First-principles data

Calculations on tetragonal BaMgIn<sub>2</sub>Al (I-4m2) with r2SCAN meta-GGA yield a wavelength of the dip in R(λ) of 530 nm and a reflectance at the dip of 54 %.
Calculations on antiperovskite Fe<sub>3</sub>SnN with r2SCAN meta-GGA yield a wavelength of the dip in R(λ) of 610 nm and a reflectance at the dip of 50 %.
Calculations on orthorhombic Ca<sub>2</sub>GaSi<sub>3</sub> (Fmmm) with r2SCAN meta-GGA yield a wavelength of the dip in R(λ) of 530 nm and a reflectance at the dip of 23 %.
Calculations on V8Mn (I4/mmm) with r2SCAN meta-GGA yield a wavelength of the dip in R(λ) of 420 nm and a reflectance at the dip of 53 %.